Task: estimate the DFT (r2SCAN) result for interstitial O at the asymmetric 61.9° grain boundary (1 -5 5)/(-7 -1 1) (Σ17) in bcc Mo (site ranked 1 of 60 from the most stable by a learned potential, 0.71 solute atoms per nm²) (remark: not checked against measurements; the solute changed the boundary's structure).
Answer: energy of segregation from the most favorable bulk Mo site (negative for exothermic segregation) -2.35 eV